DFT results

Calculations on HoLa2O4Cl (P4/mmm) with DFT-PBEsol yield a theoretical density of 6.365 g/cc, an average nearest-neighbor distance of 2.425 Å, a cell parameter a of 3.954 Å, a cell length c of 9.048 Å and a ⟨d⟩ from the La site to its 4 NNs of 2.253 Å.